r²SCAN shifted to the HSE06 gap with spin–orbit coupling predicts that tetragonal BiPO4 [I41/amd] has a threshold energy for direct absorption of 1 per micrometer of 4.91 eV, a calculated optical absorption onset relative to Eg of 0.01 eV, a threshold energy for direct absorption of 10 per micrometer of 5.01 eV, an absorption coefficient at 589 nm from direct transitions of 0.00 per μm and a limiting efficiency of a 0.5-micrometre-thick solar cell based on the direct absorption spectrum of 0.0 %.